Simulation summary

Calculations on the neutral W vacancy (V_W) (next to 10 Si) in ordered WGe0.5Si1.5 in Cmmm (supercell size: 24 atoms, reference: pure elements) with PBE (remark: doubtful: it includes the strain energy of another functional's geometry) yield an energy of formation of 3.2 eV.
Calculations on the (11-20) face of AlAsB2Sb2 in P3m1 (t_film = 3.8 Å) with PBEsol yield a valence band maximum below the vacuum level of 5.1 eV.
Calculations on a neutral Ni-on-Co antisite in CoNiAl in P3m1 (27-atom cell, from the pure elements) with PET-OMat-S (machine-learned potential) yield an energy of formation of -0.2 eV.
Calculations on the (110) surface of PtNiGe2 in Pmc21 (12.4 Å film) with PBE yield a mean density of states in a window of roughly ±0.2 eV centred on E_F of 0.333 states/eV per atom.